DFT results

atomic H adsorbed on β-Si3N4(10-10) with 4.5 NH2 and 4.5 NH per nm² (coverage 0.76 per nm²) was studied in rev-vdW-DF2//r²SCAN+rVV10 (remark: not checked against measurements; a self-trapped state could be lower), where its binding energy to the surface (negative if bound) equals -0.82 eV and its adsorption energy relative to ½ H2 equals 1.61 eV.
Within r²SCAN+rVV10//rev-vdW-DF2, the reaction of W(C6H6)2(g) with 2 SiHCl3(g) and 2 H2(g) to give WSi2(s), 2 C6H6(g) and 6 HCl(g) (remark: this method missed its lab check, putting depositions too far uphill) is found to have a ΔE_elec of reaction of 1.12 eV, a reaction free energy at 200 °C with each gas at 1 bar of -0.92 eV, a reaction free energy at 300 °C with each gas at 1 bar of -1.34 eV and a reaction free energy at 400 °C with each gas at 1 bar of -1.75 eV.